Computed values

Task: estimate the HSE06 result for Sn on Y's site in cubic Y2O3 (Ia-3) (charge -2, spin 1/2, on the Y site with 6 O at a mean 2.28 Å, about C3 symmetry, nucleus: O with 3 Y at 2.16 to 2.26 Å, 2.84 Å from the atom with the most spin, mean of 3 alike) (remark: this charge is never the stable one).
Answer: isotropic hyperfine parameter a for ¹⁷O -25.2 MHz, uniaxial hyperfine constant b of the oxygen-17 nucleus (A∥ = a + 2b) -4.11 MHz, ¹⁷O quadrupolar coupling constant C$_{Q}$ -1.48 MHz, quadrupolar asymmetry parameter η$_{Q}$ 0.11, spin-up minus spin-down electron count in the atom's Voronoi cell 0.041 electrons and N$_{s}$↑ − N$_{s}$↓ in the atom's PAW sphere 0.003 electrons

Task: estimate the r2SCAN on HSE06 geometries result for mercury replacing aluminum (Hg$_{Al}$) in α-Al$_{2}$O$_{3}$ (charge 0, spin 1/2, about C1 symmetry, nucleus: O with 3 Al at 1.87 to 2.02 Å and 1 Hg at 2.20 Å, with the most spin) (remark: in a test radical the isotropic part was over 25% off the all-electron value).
Answer: isotropic hyperfine parameter a for ¹⁷O -62.2 MHz and uniaxial hyperfine constant b of the oxygen-17 nucleus (A∥ = a + 2b) -39.2 MHz

Q: What does r2SCAN on HSE06 geometries give for Cr on Ti's site in anatase TiO2 (I41/amd) (charge +1, spin 1/2, about Cs symmetry, nucleus: O with 1 Cr at 1.78 Å and 2 Ti at 2.02 to 2.03 Å, 1.78 Å from the atom with the most spin) (remark: in a test radical the isotropic part was over 25% off the all-electron value)?
A: The isotropic hyperfine parameter a for ¹⁷O is 3.31 MHz and the uniaxial hyperfine constant b of the oxygen-17 nucleus (A∥ = a + 2b) is -7.03 MHz.

Task: estimate the r2SCAN on HSE06 geometries result for a vacancy–scandium defect pair (Vac$_{O}$–Sc$_{Zr}$) in monoclinic ZrO$_{2}$ (charge +2, spin 1/2, on the O site with 3 Zr at a mean 2.09 Å, about C1 symmetry, nucleus: O with 1 Sc at 2.17 Å and 2 Zr at 2.22 to 2.36 Å, with the most spin) (remark: in a test radical the isotropic part was over 25% off the all-electron value).
Answer: isotropic hyperfine parameter a for ¹⁷O -83.2 MHz and uniaxial hyperfine constant b of the oxygen-17 nucleus (A∥ = a + 2b) -106 MHz

Task: estimate the HSE06 result for a lithium–nitrogen defect pair (Li$_{i}$–N$_{O}$) in monoclinic HfO$_{2}$ (charge +1, spin 1/2, on the O site with 3 Hf at a mean 2.08 Å, about C1 symmetry, nucleus: O with 3 Hf at 2.07 to 2.15 Å and 1 Li at 2.27 Å, 2.67 Å from the atom with the most spin) (remark: this charge is never the stable one).
Answer: isotropic hyperfine parameter a for ¹⁷O -14.4 MHz, uniaxial hyperfine constant b of the oxygen-17 nucleus (A∥ = a + 2b) -6.49 MHz, ¹⁷O quadrupolar coupling constant C$_{Q}$ -1.24 MHz, quadrupolar asymmetry parameter η$_{Q}$ 0.30, spin-up minus spin-down electron count in the atom's Voronoi cell 0.038 electrons and N$_{s}$↑ − N$_{s}$↓ in the atom's PAW sphere 0.002 electrons

Q: What does PBEsol on HSE06 geometries give for Hf on Si's site next to P on Si's site in α-quartz SiO2 (P3221) (charge 0, spin 1/2, about C1 symmetry, nucleus: O with 1 Si at 1.63 Å, 1 P at 1.73 Å and 1 Hf at 2.82 Å, 1.73 Å from the atom with the most spin) (remark: this charge is never the stable one)?
A: The isotropic hyperfine parameter a for ¹⁷O is -152 MHz, the uniaxial hyperfine constant b of the oxygen-17 nucleus (A∥ = a + 2b) is -26.5 MHz, the ¹⁷O quadrupolar coupling constant C$_{Q}$ is -5.66 MHz and the spin-up minus spin-down electron count in the atom's Voronoi cell is 0.173 electrons.

Q: What does DD-PBE0 on HSE06 geometries give for nickel replacing lanthanum (Ni$_{La}$) in A-La$_{2}$O$_{3}$ (charge +1, spin 2, about Cs symmetry, nucleus: O with 1 Ni at 1.86 Å and 3 La at 2.52 to 2.67 Å, 1.86 Å from the atom with the most spin, mean of 2 alike) (remark: a lower, rearranged state exists)?
A: The isotropic hyperfine parameter a for ¹⁷O is -12.9 MHz, the uniaxial hyperfine constant b of the oxygen-17 nucleus (A∥ = a + 2b) is 3.97 MHz, the ¹⁷O quadrupolar coupling constant C$_{Q}$ is -3.43 MHz and the spin-up minus spin-down electron count in the atom's Voronoi cell is 0.280 electrons.

Task: estimate the HSE06 result for potassium replacing gallium (K$_{Ga}$) in beta-Ga$_{2}$O$_{3}$ (charge +2, spin 2, on the Ga site with 4 O at a mean 1.84 Å, about C1 symmetry, nucleus: O with 2 Ga at 1.85 to 1.87 Å and 1 K at 2.29 Å, 3.77 Å from the atom with the most spin) (remark: a lower, rearranged state exists; the ground state is unsure).
Answer: isotropic hyperfine parameter a for ¹⁷O -16.8 MHz, uniaxial hyperfine constant b of the oxygen-17 nucleus (A∥ = a + 2b) -25.3 MHz, spin-up minus spin-down electron count in the atom's Voronoi cell 0.635 electrons, N$_{s}$↑ − N$_{s}$↓ in the atom's PAW sphere 0.013 electrons and local p-channel spin population (PAW-sphere projection) 0.534 electrons

Q: What does PBEsol on HSE06 geometries give for a tungsten–magnesium defect pair (W$_{Hf}$–Mg$_{Hf}$) in HfZrO$_{4}$ (No. 7) (polar orthorhombic phase, Hf and Zr in alternate (001) planes, charge -2, spin 1, about C1 symmetry, nucleus: O with 1 W at 2.09 Å, 2 Zr at 2.16 to 2.25 Å and 1 Hf at 2.24 Å, 2.09 Å from the atom with the most spin)?
A: The isotropic hyperfine parameter a for ¹⁷O is 1.81 MHz, the uniaxial hyperfine constant b of the oxygen-17 nucleus (A∥ = a + 2b) is 1.80 MHz and the spin-up minus spin-down electron count in the atom's Voronoi cell is 0.066 electrons.

Q: What does r2SCAN on HSE06 geometries give for a phosphorus–fluorine defect pair (P$_{Si}$–F$_{O}$) in zircon (ZrSiO$_{4}$) (charge -1, spin 1/2, about C1 symmetry, nucleus: O with 1 P at 1.65 Å and 2 Zr at 2.18 to 2.24 Å, 4.21 Å from the atom with the most spin) (remark: this charge is never the stable one; in a test radical the isotropic part was over 25% off the all-electron value)?
A: The isotropic hyperfine parameter a for ¹⁷O is -26.8 MHz and the uniaxial hyperfine constant b of the oxygen-17 nucleus (A∥ = a + 2b) is -2.02 MHz.

Q: What does DD-PBE0 on HSE06 geometries give for a vacancy–arsenic defect pair (Vac$_{O}$–As$_{Ge}$) in rutile GeO$_{2}$ (charge 0, spin 1/2, about Cs symmetry, nucleus: O with 2 Ge at 1.83 to 1.92 Å and 1 As at 1.97 Å, 1.92 Å from the atom with the most spin) (remark: this charge is never the stable one)?
A: The isotropic hyperfine parameter a for ¹⁷O is -26.1 MHz, the uniaxial hyperfine constant b of the oxygen-17 nucleus (A∥ = a + 2b) is -15.1 MHz, the ¹⁷O quadrupolar coupling constant C$_{Q}$ is 7.34 MHz and the spin-up minus spin-down electron count in the atom's Voronoi cell is 0.086 electrons.

Task: estimate the DD-PBE0 on HSE06 geometries result for a fluorine–aluminum defect pair (F$_{O}$–Al$_{Ti}$) in tetragonal SrTiO$_{3}$ (charge +1, spin 1/2, on the O site with 4 Sr and 2 Ti at a mean 2.49 Å, about C1 symmetry, nucleus: O with 1 Al at 1.87 Å, 1 Ti at 2.18 Å and 3 Sr at 2.72 to 2.82 Å, with the most spin, mean of 2 alike) (remark: some of the distortion may be the host's own).
Answer: isotropic hyperfine parameter a for ¹⁷O -36.2 MHz, uniaxial hyperfine constant b of the oxygen-17 nucleus (A∥ = a + 2b) -69.8 MHz, ¹⁷O quadrupolar coupling constant C$_{Q}$ -7.55 MHz and spin-up minus spin-down electron count in the atom's Voronoi cell 0.445 electrons

Task: estimate the DD-PBE0 on HSE06 geometries result for rhenium replacing zinc (Re$_{Zn}$) in zincite (ZnO) (charge +2, spin 3/2, about Cs symmetry, nucleus: O with 3 Zn at 2.03 to 2.07 Å and 1 Re at 2.04 Å, 2.04 Å from the atom with the most spin).
Answer: isotropic hyperfine parameter a for ¹⁷O -1.75 MHz, uniaxial hyperfine constant b of the oxygen-17 nucleus (A∥ = a + 2b) 3.37 MHz, ¹⁷O quadrupolar coupling constant C$_{Q}$ -2.25 MHz and spin-up minus spin-down electron count in the atom's Voronoi cell 0.127 electrons

Q: What does r2SCAN on HSE06 geometries give for F on O's site next to interstitial H in HfSiO4 (I41/amd) (charge -1, spin 1/2, about C1 symmetry, nucleus: O with 1 Si at 1.65 Å and 2 Hf at 2.16 to 2.22 Å, 4.43 Å from the atom with the most spin) (remark: this charge is never the stable one; in a test radical the isotropic part was over 25% off the all-electron value)?
A: The isotropic hyperfine parameter a for ¹⁷O is -8.71 MHz and the uniaxial hyperfine constant b of the oxygen-17 nucleus (A∥ = a + 2b) is -0.29 MHz.

Task: estimate the PBEsol on HSE06 geometries result for a vacancy–scandium defect pair (Vac$_{Mg}$–Sc$_{Mg}$) in B1 MgO (charge +1, spin 1, about C2v symmetry, nucleus: O with 5 Mg at 2.04 to 2.08 Å, 3.04 Å from the atom with the most spin, mean of 2 alike) (remark: HSE06, which gave the structure, may spread the hole too far).
Answer: isotropic hyperfine parameter a for ¹⁷O -3.87 MHz, uniaxial hyperfine constant b of the oxygen-17 nucleus (A∥ = a + 2b) -9.87 MHz, ¹⁷O quadrupolar coupling constant C$_{Q}$ -1.57 MHz and spin-up minus spin-down electron count in the atom's Voronoi cell 0.154 electrons